{"compound": "CrCoIr6", "space_group": "P4/mmm", "method": "DFT (r2SCAN)", "plasma frequency ωp [eV]": 6.38, "RMS Fermi velocity [×10⁵ m/s]": 5.19, "ρ0 × λ [×10⁻¹⁶ Ω m²]": 6.87, "minimum plasma frequency [eV]": 6.16, "ħω_p (max) [eV]": 6.49, "ρ × λ (best axis) [×10⁻¹⁶ Ω m²]": 6.76}
{"compound": "AlZr4PN2", "space_group": "P-6m2, hexagonal", "method": "DFT (r2SCAN)", "interband contribution to ε2 at 0.5 eV": 40, "interband contribution to ε2 at 0.75 eV": 44, "interband contribution to ε2 at 1 eV": 35, "interband contribution to ε2 at 1.25 eV": 30, "interband contribution to ε2 at 1.5 eV": 26, "interband contribution to ε2 at 2 eV": 21}
{"compound": "AuAgBr3", "space_group": "P-1, triclinic", "method": "r2SCAN+rVV10", "plasma frequency ωp [eV]": 1.00, "RMS Fermi velocity [×10⁵ m/s]": 2.19, "ρ0 × λ [×10⁻¹⁶ Ω m²]": 119, "minimum plasma frequency [eV]": 0.30, "ħω_p (max) [eV]": 1.45, "ρ × λ (best axis) [×10⁻¹⁶ Ω m²]": 61.9}
{"compound": "Zn2Y8S", "space_group": "C2/m, monoclinic", "method": "DFT (r2SCAN)", "largest local spin moment inside an integration sphere [μB]": 0.20}
{"compound": "Rb3SbS3", "space_group": "P213, cubic", "method": "r2SCAN+rVV10", "bulk/shear modulus ratio": 2.00, "vl [km s⁻¹]": 2.91, "S-wave velocity VS [km s⁻¹]": 1.59, "average sound speed v_avg [km s⁻¹]": 1.78, "Debye characteristic temperature [K]": 164, "minimum lattice thermal conductivity κ_min [W/m-K]": 0.33}
{"compound": "Al3GaW3Ge2", "space_group": "C2, monoclinic", "method": "DFT (r2SCAN)", "Fermi-level density of states [per eV per atom]": 0.26}
{"compound": "Ca3IrO6", "space_group": "P21/c", "method": "DFT (r2SCAN)", "Ir-projected spin moment magnitude from a calculation with spin-orbit coupling [μB]": 1.10, "O-projected spin moment magnitude from a calculation with spin-orbit coupling [μB]": 0.16}
{"compound": "Bi2Au2Pd", "space_group": "C2/m, monoclinic", "method": "DFT (r2SCAN)", "real part of the relative permittivity at 633 nm": -13, "imaginary dielectric function ε2(633 nm)": 24}